When the etch step (*O)3Si(OH) + HF(g) + NH3(g) → (*O)2SiF(OH) + *OH + NH3(g) (HF breaking the Si-O back bond, with NH3 as the proton's relay) on a-SiO2 (1.4 free OH nm⁻²) (surface Si with pre-reaction bonds to O of 1.62, 1.64, 1.64 and 1.66 Å, of which the 1.66 Å one breaks, lateral cell area 1.45 nm²) is calculated with r2SCAN+rVV10 (remark: one patch of a glass that a learned potential made; one site of one small amorphous model; the surface is metastable, as it has a lower form), the change in the cell's outward dipole (after the step, with any gaseous product gone, from the surface before the step) is 0.28 e Å.

When the surface reaction CH3CH(CH3)OH(ads) → CH3CH(CH3)O(ads) + H(ads) on Ir(111) precovered with 1.9 ethylcyclopentadienyl groups per nm² (cell cross-section 1.61 nm^2) is calculated with r2SCAN+rVV10//rev-vdW-DF2 (remark: the same calculation in rev-vdW-DF2 missed its lab check on clean surfaces' barriers; any barrier to entering the layer is left out), the energy of the transition state relative to the gas-phase reactant is -0.31 eV.